First-principles data

LaSO (Cmce), +1.5% uniaxial strain along [100], other dimensions held
functional: r2SCAN meta-GGA
strain energy Es: 1.902 meV per atom
uniaxial stress (tension positive): 2.063 GPa

WMo (Cmmm), +1% biaxial strain in the (010) plane
functional: PET-OMat-S (machine-learned potential)
strain energy Es: 4.498 meV per atom
average in-plane stress (σxx + σyy)/2 (tensile > 0): 4.413 GPa

Sc5InN6 (Cmmm), -1% biaxial strain in the (100) plane
functional: r2SCAN meta-GGA
strain energy Es: 3.483 meV per atom
average in-plane stress (σxx + σyy)/2 (tensile > 0): -4.549 GPa

Ba2ZrTiO6 (Fm-3m), +1.5% biaxial strain in the (001) plane
functional: SCAN
strain energy Es: 6.272 meV per atom
average in-plane stress (σxx + σyy)/2 (tensile > 0): 4.918 GPa

indium(I) iodide (InI) (Cmcm), +1.6% uniaxial strain along [010], other dimensions held
functional: PET-OMat-S+D3(BJ) (machine-learned potential)
strain energy Es: 0.966 meV per atom
uniaxial stress (tension positive): 0.515 GPa

ordered Hg0.8Zn0.2S (R3m), -2.4% biaxial strain in the (10-10) plane
functional: Stillinger-Weber (force field)
strain energy Es: 10.18 meV per atom
average in-plane stress (σxx + σyy)/2 (tensile > 0): -2.886 GPa

ordered Sn0.25Si0.25Ge0.5 (Cm), +2% uniaxial strain along [100], other dimensions held
functional: DFT-LDA
strain energy Es: 3.795 meV per atom
uniaxial stress (tension positive): 2.609 GPa

LiAgSe (P4/nmm), +1% biaxial strain in the (001) plane
functional: revTPSS
strain energy Es: 0.173 meV per atom
average in-plane stress (σxx + σyy)/2 (tensile > 0): 0.813 GPa

Sc2InAlN4 (R-3m), -2% uniaxial strain along [0001]
functional: PET-OMat-S (machine-learned potential)
strain energy Es: 5.006 meV per atom
uniaxial stress (tension positive): -7.163 GPa

YSc2InN4 (I-4m2), -0.75% biaxial strain in the (001) plane
functional: r2SCAN+D3(BJ)
strain energy Es: 1.727 meV per atom
average in-plane stress (σxx + σyy)/2 (tensile > 0): -3.026 GPa

TaW6 (Fmmm), -1% biaxial strain in the (010) plane
functional: SevenNet-l3i5 (machine-learned potential)
strain energy Es: 3.602 meV per atom
average in-plane stress (σxx + σyy)/2 (tensile > 0): -3.541 GPa

bismuth sulfide (Bi2S3) (R-3m), +1.5% biaxial strain in the (0001) plane, other dimensions held
functional: PET-MAD-S 1.6+D3(BJ) (machine-learned potential)
strain energy Es: 4.264 meV per atom
average in-plane stress (σxx + σyy)/2 (tensile > 0): 1.696 GPa